We ran r2SCAN+rVV10 on the band of the C-H stretch of CH bonded to two C and Hf (10 modes per cell) at the reacting site after the step O-H* + HfCp2Cl2 → O-Hf(C5H5)2Cl* + HCl on (101) surface of α-cristobalite SiO2 with 4.9 Q³ silanols/nm² (slab model with a cell area of 1.6 nm²) (remark: such values missed their lab check in r2SCAN+rVV10; the product may have lower forms) and found that its intensity-weighted ⟨ν̃_harm⟩ is 3232 1/cm, its anharmonic wavenumber estimated from a Morse potential is 3108 1/cm and its ν̃_harm with H replaced by ²H is 2394 1/cm.